Computed values

Within PET-OMAD-S (machine-learned potential), Sn4HgPt2 [#166] is found to have a Hill shear modulus of 19.37 GPa, a VRH Young's modulus of 53.90 GPa, a C11 of 107.1 GPa, a C12 of 69.58 GPa, a C13 of 62.43 GPa and a C33 of 147.1 GPa.
PbNb3C [#63] was studied in PET-OMat-S (machine-learned potential), where its Hill shear modulus equals 54.69 GPa, its VRH Young's modulus equals 145.3 GPa, its Poisson's ratio (Voigt–Reuss–Hill average) equals 0.328, its longitudinal wave speed c_L in a polycrystal equals 4.733 km/s, its transverse elastic wave velocity in the polycrystal equals 2.394 km/s and its θ_D from the mean sound velocity equals 308.8 K.
ZrAl2O5 [#63] was studied in MACE-MPA-0 (machine-learned potential), where its Hill shear modulus equals 72.40 GPa, its VRH Young's modulus equals 187.6 GPa, its Poisson's ratio (Voigt–Reuss–Hill average) equals 0.296, its longitudinal wave speed c_L in a polycrystal equals 7.857 km/s, its transverse elastic wave velocity in the polycrystal equals 4.231 km/s and its θ_D from the mean sound velocity equals 622.0 K.
Within MACE-MPA-0+D3(BJ) (machine-learned potential), CrCs4Te4 [#121] is found to have a Hill shear modulus of 7.62 GPa, a VRH Young's modulus of 19.43 GPa, a C11 of 23.09 GPa, a C12 of 7.21 GPa, a C13 of 7.68 GPa and a C33 of 42.21 GPa.
Within rigid-ion Morse (force field), BaSr2O3 [C2/c] is found to have a Hill shear modulus of 36.28 GPa, a VRH Young's modulus of 92.36 GPa, a highest zone-center phonon frequency of the computed cell of 452.9 cm^-1, an energy relative to the ordered Immm structure of -0.646 meV per atom, a Poisson's ratio (Voigt–Reuss–Hill average) of 0.273 and a longitudinal wave speed c_L in a polycrystal of 4.610 km/s.
Within PET-MAD-S 1.6 (machine-learned potential), Sc4Ru3Pd [I4/mmm] is found to have a Hill shear modulus of 60.60 GPa, a VRH Young's modulus of 156.2 GPa, a highest zone-center phonon frequency of the computed cell of 308.8 cm^-1, an energy relative to the ordered P4/mmm structure of -1.976 meV per atom, a Poisson's ratio (Voigt–Reuss–Hill average) of 0.289 and a longitudinal wave speed c_L in a polycrystal of 5.260 km/s.
Within PET-OMat-S (machine-learned potential), Sn2Pb3MgSe6 [#156] is found to have a Hill shear modulus of 22.66 GPa, a VRH Young's modulus of 58.62 GPa, a C11 of 70.78 GPa, a C12 of 29.25 GPa, a C13 of 38.59 GPa and a C33 of 72.59 GPa.
Within SevenNet-l3i5 (machine-learned potential), Al3PtIr2 [#123] is found to have a Hill shear modulus of 48.22 GPa, a VRH Young's modulus of 134.8 GPa, a C11 of 289.8 GPa, a C12 of 194.4 GPa, a C13 of 192.5 GPa and a C33 of 253.5 GPa.
Within PET-MAD-S 1.6 (machine-learned potential), IrMgCsCl6 [#149] is found to have a Hill shear modulus of 9.39 GPa, a VRH Young's modulus of 24.36 GPa, a C11 of 39.37 GPa, a C12 of 14.88 GPa, a C13 of 12.23 GPa and a C33 of 26.91 GPa.
Within PBEsol, PbCdNaSb [#216] is found to have a Hill shear modulus of 3.39 GPa, a VRH Young's modulus of 9.87 GPa, a C11 of 36.43 GPa, a C12 of 35.52 GPa, a C44 of 9.23 GPa and a Poisson's ratio (Voigt–Reuss–Hill average) of 0.454.
V3Co2Pt [P4/mmm] was studied in MACE-MPA-0 (machine-learned potential), where its Hill shear modulus equals 82.01 GPa, its VRH Young's modulus equals 216.3 GPa, its C11 equals 353.1 GPa, its C12 equals 91.94 GPa, its C13 equals 152.8 GPa and its C33 equals 289.8 GPa.
Within SevenNet-l3i5 (machine-learned potential), Cd3Mg4Se5Te2 [#160] is found to have a Hill shear modulus of 25.49 GPa, a VRH Young's modulus of 66.55 GPa, a C11 of 90.42 GPa, a C12 of 39.97 GPa, a C13 of 40.02 GPa and a C33 of 92.51 GPa.
AlRh3Ce2 [#166] was studied in MACE-MPA-0 (machine-learned potential), where its Hill shear modulus equals 40.10 GPa, its VRH Young's modulus equals 108.5 GPa, its C11 equals 196.6 GPa, its C12 equals 76.50 GPa, its C13 equals 89.48 GPa and its C33 equals 210.1 GPa.
C2H12F6N6Ti [#12] was studied in rVV10, where its Hill shear modulus equals 6.42 GPa, its VRH Young's modulus equals 17.53 GPa and its Poisson's ratio (Voigt–Reuss–Hill average) equals 0.365.
InMgAsSe [#160] was studied in SevenNet-0 (machine-learned potential), where its Hill shear modulus equals 17.80 GPa, its VRH Young's modulus equals 46.66 GPa, its C11 equals 67.29 GPa, its C12 equals 30.23 GPa, its C13 equals 25.25 GPa and its C33 equals 74.39 GPa.
Within SevenNet-0 (machine-learned potential), GaPt2Zr [#131] is found to have a Hill shear modulus of 28.83 GPa, a VRH Young's modulus of 82.14 GPa, a C11 of 207.2 GPa, a C12 of 185.0 GPa, a C13 of 146.2 GPa and a C33 of 263.4 GPa.
FeCs3O4 [#139] was studied in MACE-MPA-0 (machine-learned potential), where its Hill shear modulus equals 8.88 GPa, its VRH Young's modulus equals 23.90 GPa, its C11 equals 43.12 GPa, its C12 equals 20.66 GPa, its C13 equals 18.19 GPa and its C33 equals 33.87 GPa.
Within PET-OMAD-S (machine-learned potential), ordered Sr0.5Ca0.5PdAl2Si [#5] is found to have a Hill shear modulus of 44.45 GPa, a VRH Young's modulus of 112.9 GPa, a Poisson's ratio (Voigt–Reuss–Hill average) of 0.270, a longitudinal wave speed c_L in a polycrystal of 5.607 km/s, a transverse elastic wave velocity in the polycrystal of 3.146 km/s and a θ_D from the mean sound velocity of 393.0 K.
Within PET-MAD-S 1.6+D3(BJ) (machine-learned potential), MgSr2Cl6 [#12] is found to have a Hill shear modulus of 16.03 GPa, a VRH Young's modulus of 40.79 GPa and a Poisson's ratio (Voigt–Reuss–Hill average) of 0.272.
Within PET-MAD-S 1.6 (machine-learned potential), Ga2F3 [#12] is found to have a Hill shear modulus of 18.89 GPa, a VRH Young's modulus of 50.10 GPa, a Poisson's ratio (Voigt–Reuss–Hill average) of 0.327, a longitudinal wave speed c_L in a polycrystal of 4.007 km/s, a transverse elastic wave velocity in the polycrystal of 2.034 km/s and a θ_D from the mean sound velocity of 279.7 K.
Within r²SCAN, ordered Ge0.25Si0.75 [#115] (constrained to the SnSi3 lattice) is found to have a Hill shear modulus of 57.59 GPa, a VRH Young's modulus of 124.9 GPa, a C11 of 133.4 GPa, a C12 of 0.48 GPa and a C13 of 17.18 GPa.
Within MEAM (force field), Ni5Pt7 [#25] is found to have a Hill shear modulus of 67.03 GPa, a VRH Young's modulus of 183.7 GPa, a Poisson's ratio (Voigt–Reuss–Hill average) of 0.370, a longitudinal wave speed c_L in a polycrystal of 4.368 km/s, a transverse elastic wave velocity in the polycrystal of 1.981 km/s and a θ_D from the mean sound velocity of 279.7 K.
Within SevenNet-l3i5 (machine-learned potential), ScAsO4 [#14] is found to have a Hill shear modulus of 105.1 GPa, a VRH Young's modulus of 262.4 GPa, a Poisson's ratio (Voigt–Reuss–Hill average) of 0.248, a longitudinal wave speed c_L in a polycrystal of 8.142 km/s, a transverse elastic wave velocity in the polycrystal of 4.712 km/s and a θ_D from the mean sound velocity of 705.6 K.
TaCrSr2O6 [#127] was studied in PET-OMat-S (machine-learned potential) (remark: not the ground state), where its Hill shear modulus equals 95.56 GPa, its VRH Young's modulus equals 235.8 GPa, its highest zone-center phonon frequency of the computed cell equals 858.2 cm^-1, its energy relative to the ordered I4/m structure equals 33.20 meV per atom, its Poisson's ratio (Voigt–Reuss–Hill average) equals 0.234 and its longitudinal wave speed c_L in a polycrystal equals 6.467 km/s.